Calculated properties

substrate-free ultrathin HfO₂ film (polar orthorhombic Pmn21 parent phase, (110) orientation, 5 cation layers), indices based on a 3.4 × 5.1 × 3.8 Å unit cell, +1.5% in-plane biaxial strain, no adsorbates / r2SCAN+rVV10 (remark: this method missed its lab check) / (d_1,2 − d_bulk)/d_bulk for cation planes numbered from the surface (mean over both sides of the slab) -0.8 % / (d_2,3 − d_bulk)/d_bulk for cation planes numbered from the surface (mean over both sides of the slab) 0.1 %